First-principles data

## Y2Cu4As5 (space group I4/mmm, no. 139)
r2SCAN+rVV10 results
electronic density of states near the Fermi level (within about 0.4 eV): 0.295 states/eV per atom